Computed values

1. a-InGaZnO4 cooled at a rate of 270 × 10¹² K/s, O atom (bonded to 2 In and 2 Zn; 3.23 Å from the defect) at an O vacancy (charge 0; the missing O was bonded to 1 Ga and 2 Zn; nearest metals Ga at 1.5 Å, Zn at 1.7 Å, Zn at 1.9 Å, Ga at 2.7 Å and Ga at 2.7 Å): r2SCAN (remark: not checked against measurements; a learned potential made the glass; includes a lasting rearrangement of the glass; with the core hole its sign may differ) initial-state O 1s core-level binding energy shift relative to the O average in the defect-free film -0.32 eV, O 1s binding energy shift in the initial-state approximation, relative to the same atom without the defect -0.04 eV